Compound, Space group, Case, Method, Remark, Result
VTaNbC3, P3m1, "Hf substituting for V (site 1 of 2), 16.7% Hf", HSE, -, "near-Fermi-level density of states (DOS, window half-width ≈ 0.4 eV) 0.316 states/eV per atom"
double perovskite IrLuBa2O6, -, "lead at the iridium position, substitution level 1/4", GGA-PBEsol, -, "near-Fermi-level density of states (DOS, window half-width ≈ 0.4 eV) 0.297 states/eV per atom; spin polarisation of the electronic states near the Fermi level -51.74 %; total spin magnetic moment of the cell 6.998 μB; maximum atom-resolved spin moment 1.016 μB"
Sn2Ag6Sr, "P4/mmm, No. 123", -, HSE, -, "near-Fermi-level density of states (DOS, window half-width ≈ 0.4 eV) 0.252 states/eV per atom"
RhBa6Sb2, "P31m, No. 157", "neutral rhodium self-interstitial, 27-atom simulation cell", vdW-DF-C09, -, "near-Fermi-level density of states (DOS, window half-width ≈ 0.4 eV) 0.647 states/eV per atom"
A15 IrMo3, -, -, WC, -, "near-Fermi-level density of states (DOS, window half-width ≈ 0.4 eV) 1.104 states/eV per atom"
Ta6CoSn2, P31m, "neutral H interstitial, 27-atom cell", SG4, -, "near-Fermi-level density of states (DOS, window half-width ≈ 0.4 eV) 0.642 states/eV per atom"
Bi2RuSc6, "P-62m, No. 189", -, TM, -, "near-Fermi-level density of states (DOS, window half-width ≈ 0.4 eV) 0.975 states/eV per atom"
ZrBi, P213, "neutral Zr vacancy, 32-atom cell", HSE, -, "near-Fermi-level density of states (DOS, window half-width ≈ 0.4 eV) 0.445 states/eV per atom"
PdCo2Sc3, "P4/mmm, No. 123", "neutral scandium antisite on the cobalt site, 24-atom simulation cell", r²SCAN, -, "near-Fermi-level density of states (DOS, window half-width ≈ 0.4 eV) 0.454 states/eV per atom; spin polarisation of the electronic states near the Fermi level 27.42 %; total spin magnetic moment of the cell 3.516 μB; maximum atom-resolved spin moment 1.286 μB"
CrTaC2, R-3m, -, WC, -, "near-Fermi-level density of states (DOS, window half-width ≈ 0.4 eV) 0.572 states/eV per atom; spin polarisation of the electronic states near the Fermi level 35.47 %; maximum atom-resolved spin moment 1.621 μB"
Sr3HfFe2O9, P-3m1, -, GGA-PBEsol, "doubtful: the moment doesn't fit the electron count, so bands are partly filled on this k-mesh", "near-Fermi-level density of states (DOS, window half-width ≈ 0.4 eV) 0.303 states/eV per atom; spin polarisation of the electronic states near the Fermi level -22.10 %; maximum atom-resolved spin moment 2.333 μB"
Ba3Au8Sn3, C2/m, "Cu substituting for Au (8-fold site), 12.5% Cu", r²SCAN, -, "near-Fermi-level density of states (DOS, window half-width ≈ 0.4 eV) 0.402 states/eV per atom"
1T-ZrTe2, "P-3m1, No. 164", "lead at the zirconium position, substitution level 1/9", LDA, -, "near-Fermi-level density of states (DOS, window half-width ≈ 0.4 eV) 0.381 states/eV per atom"
D019 Ti3In, P63/mmc, -, HSE, -, "near-Fermi-level density of states (DOS, window half-width ≈ 0.4 eV) 0.676 states/eV per atom"
AlPt2, "Pnma, No. 62", "zinc at the aluminum position, substitution level 1/8", HSE, -, "near-Fermi-level density of states (DOS, window half-width ≈ 0.4 eV) 0.278 states/eV per atom"
Sn3Co2La9, "P-3m1, No. 164", "neutral missing tin atom (site 1 of 2), 28-atom simulation cell", GGA-PBEsol, -, "near-Fermi-level density of states (DOS, window half-width ≈ 0.4 eV) 1.040 states/eV per atom"
NiPt3Fe8, "Pmmm, No. 47", "neutral missing nickel atom, 48-atom simulation cell", r²SCAN+rVV10, -, "near-Fermi-level density of states (DOS, window half-width ≈ 0.4 eV) 0.652 states/eV per atom; spin polarisation of the electronic states near the Fermi level -64.53 %; total spin magnetic moment of the cell 103.2 μB; maximum atom-resolved spin moment 3.187 μB"
Sr2CuO3, Immm, "P substituting for Cu, 1 in 5", HSE, -, "near-Fermi-level density of states (DOS, window half-width ≈ 0.4 eV) 0.096 states/eV per atom"
Ca2IrAgC, P4/mmm, "neutral Ir vacancy, 30-atom cell", HSEsol, -, "near-Fermi-level density of states (DOS, window half-width ≈ 0.4 eV) 0.279 states/eV per atom"
FeHfP, "Pnma, No. 62", "carbon at the phosphorus position, substitution level 1/8", GGA-PBEsol, -, "near-Fermi-level density of states (DOS, window half-width ≈ 0.4 eV) 0.686 states/eV per atom"
C15 V2Ta, "Fd-3m, No. 227", "magnesium at the tantalum position, substitution level 1/8", r²SCAN+SOC, -, "near-Fermi-level density of states (DOS, window half-width ≈ 0.4 eV) 1.094 states/eV per atom"
Ni2VTe3, "P21/m, No. 11", "neutral vanadium self-interstitial, 24-atom simulation cell", rVV10, -, "near-Fermi-level density of states (DOS, window half-width ≈ 0.4 eV) 0.696 states/eV per atom; spin polarisation of the electronic states near the Fermi level 12.75 %; total spin magnetic moment of the cell 1.52 μB; maximum atom-resolved spin moment 1.049 μB"
Mg2Rh5B2Ge, P4/mbm, "Zn substituting for Mg, 12.5% Zn", GGA-PBEsol, -, "near-Fermi-level density of states (DOS, window half-width ≈ 0.4 eV) 0.227 states/eV per atom"
Nb4N5, "I4/m, No. 87", "phosphorus at the nitrogen position (4-fold site), with 5% phosphorus", GGA-PBEsol, -, "near-Fermi-level density of states (DOS, window half-width ≈ 0.4 eV) 0.289 states/eV per atom"